First-principles data

Formula & System & Functional & Remark & Result \\
\hline
initially clean amorphous HfO$_2$ after adsorption of 7.5 HBr/nm² & 1.20 nm² cell & r2SCAN+rVV10 & a rebuilt layer, which a real surface needn't reach; from a provisional projection; one patch of a glass that a learned potential made & pre-modification mean ICOHP of the back bonds to O that survive, at surface Hf that becomes bonded to 1 added Br -5.28 eV; back-bond strength as mean ICOHP after modification, intact Hf–O bonds of surface Hf bonded to 1 added Br -4.65 eV \\
hydroxylated rutile SnO2(110), with 4.7 terminal OH and 4.7 bridging OH per nm², after replacing 9.3 OH per nm² by Cl & 1.29 nm² cell & r2SCAN+rVV10 & from a provisional projection; sensitive to the slab's thickness & pre-modification mean ICOHP of the back bonds to O that survive, at surface Sn that becomes bonded to 1 added Cl -4.54 eV; back-bond strength as mean ICOHP after modification, intact Sn–O bonds of surface Sn bonded to 1 added Cl -4.34 eV \\
α-cristobalite SiO2(101) with 4.9 single silanols per nm², after replacing 4.9 OH per nm² by F & 1.63 nm² cell & r2SCAN+rVV10 & from a provisional projection & pre-modification mean ICOHP of the back bonds to O that survive, at surface Si that becomes bonded to 1 added F -8.98 eV; back-bond strength as mean ICOHP after modification, intact Si–O bonds of surface Si bonded to 1 added F -9.10 eV \\
initially clean m-ZrO$_2$($\bar{1}$11) after O → 2 F exchange at 6.8 O sites per nm² & 1.33 nm² cell & r2SCAN+rVV10 & from a provisional projection & pre-modification mean ICOHP of the back bonds to O that survive, at surface Zr that becomes bonded to 1 added F -4.05 eV; back-bond strength as mean ICOHP after modification, intact Zr–O bonds of surface Zr bonded to 1 added F -4.12 eV \\